Computed values

magnesium hydroxide/SnSb2Te4 vdW heterojunction / r2SCAN+rVV10 / binding energy between the layers 12.8 meV Å⁻² / interlayer distance 2.61 Å / interface dipole (ID) -0.191 eV
bismuth tellurochloride/WSeTe vdW heterojunction / r2SCAN+rVV10 (remark: unreliable, as it has next to no gap) / binding energy between the layers 12.6 meV Å⁻² / interlayer distance 3.57 Å / interface dipole (ID) 0.227 eV
W0.25Mo0.75Se2/PtSeS vdW heterojunction / r2SCAN+rVV10 / binding energy between the layers 16.2 meV Å⁻² / interlayer distance 3.40 Å / interface dipole (ID) -0.142 eV
LaOI on WTeSe / r2SCAN+rVV10 / binding energy between the layers 13.0 meV Å⁻² / interlayer distance 3.66 Å / interface dipole (ID) -0.0886 eV